First-principles data

Q: What does PET-OMAD-S (machine-learned potential) give for NbTa2AsSb2 (Amm2)?
A: The heat of formation is -0.26 eV/atom.

Task: estimate the SCAN+rVV10 result for Zn4CaO5 (C2/m) (remark: doubtful: it includes the strain energy of another functional's geometry).
Answer: heat of formation -1.91 eV/atom

Q: What does DFT (PBEsol) give for ordered W0.5Mo0.5O3 (R3m)?
A: The heat of formation is -2.08 eV/atom.

Q: What does DFT (PBEsol) give for AlInSc2C (P4/mmm)?
A: The heat of formation is -0.54 eV/atom.

Task: estimate the PET-OMat-S (machine-learned potential) result for Ir2NbHfCa (I-4m2).
Answer: heat of formation -0.62 eV/atom

Q: What does DFT (r2SCAN) give for GaCs4I5 (I4)?
A: The heat of formation is -1.58 eV/atom.

Q: What does DFT (r2SCAN) give for FrCs5H2F4 (C2/m)?
A: The heat of formation is -1.98 eV/atom.

Task: estimate the DFT (PBEsol) result for NbHf3C2N2 (P4mm).
Answer: heat of formation -1.30 eV/atom

Task: estimate the LDA+SOC result for ZrMoSe3Te (P3m1) (remark: doubtful: it includes the strain energy of another functional's geometry).
Answer: heat of formation -0.76 eV/atom

Task: estimate the PET-MAD-S 1.6 (machine-learned potential) result for Cd2MgSeTe2 (Cm).
Answer: heat of formation -0.82 eV/atom

Task: estimate the hybrid DFT (HSE06) result for Zn2Ba3As4 (C2/m).
Answer: heat of formation -1.01 eV/atom

Q: What does DFT (PBEsol) give for Cu2AgFrTeSe (C2/m) (2 + 2 superlattice)?
A: The heat of formation is -0.28 eV/atom.